Simulation summary

[DFT-r2SCAN] InGaZnO4 (amorphous, low density, 5.53 g/cm³), O atom (bonded to 2 Ga and 1 Zn; 3.50 Å from the defect) at an O vacancy (charge +2; the missing O was bonded to 3 In and 1 Ga; nearest metals Ga at 2.1 Å, In at 2.3 Å, In at 2.6 Å, In at 2.6 Å and Ga at 3.3 Å) (remark: such values missed their lab check; a learned potential made the glass; includes a lasting rearrangement of the glass): C_Q (e²qQ/h) of ¹⁷O = 6.25 MHz, quadrupolar asymmetry = 0.72